MGGAC predicts that Ag₄I₃Br (I4̄2m) has a computed band gap of 2.27 eV.